## clean Si(001)-2x1, reaction NH3(g) → NH2* + H* (dissociative adsorption; NH2 goes to the Si atom and H to the Ge atom) at neighbouring atoms of two dimers in one row (bare Si and bare Ge), cell cross-section 2.36 nm² parallel to the surface
r²SCAN+rVV10 results
TS distance between the N and Si atoms that become bonded: 1.82 Å
TS distance between the H and Ge atoms that become bonded: 1.74 Å
R(N-H) in the transition-state geometry, bond broken: 1.58 Å
lower bound on the TS imaginary frequency: 1065 cm⁻¹

## otherwise hydrogen-terminated Si(001) 2x1 surface, reaction NH3(g) → NH2* + H* (dissociative adsorption) at neighbouring atoms of two dimers in one row (bare Si and bare Si), cell cross-section 2.36 nm² parallel to the surface
r²SCAN+rVV10 results
TS distance between the N and Si atoms that become bonded: 1.84 Å
TS distance between the H and Si atoms that become bonded: 1.85 Å
R(N-H) in the transition-state geometry, bond broken: 1.39 Å
lower bound on the TS imaginary frequency: 1274 cm⁻¹